Simulation summary

Calculations on [Hg(C2O4)(H2O)3] in aqueous solution (square pyramidal, singlet, ligand bound by 2 carboxyl O; ligand, in any protonation state: oxalate) with B3LYP-D4/C-PCM with 12 explicit outer waters yield an average Hg–O(carboxyl) bond length of 2.308 angstrom, an average Hg–Ow bond distance of 2.381 angstrom, a number of hydrogen bonds accepted from the solute by outer-shell water molecules of 6 and a count of accepted hydrogen bonds from outer-sphere water of 7.